Q: What does r2SCAN+rVV10 give for a surface Si atom (bonded to 6 Ni, and to Si of the adsorbate; 1.4 Å below the adsorbate-free surface's top heavy atom) beside reacted SiH2 (split into SiH (on Ni and Si) and H (on Ni)) on bare NiSi(010), in the setting Pnma, whose b is the shortest axis (coverage 0.89 per nm²) (remark: the thin slab distorts; the surface is metastable, as it has a lower form; other products may be lower)?
A: The shortest Si-Ni bond distance is 2.25 angstrom, the longest Si–Ni bond length is 2.43 angstrom and the d(Si_surf–Si_ads) is 2.48 angstrom.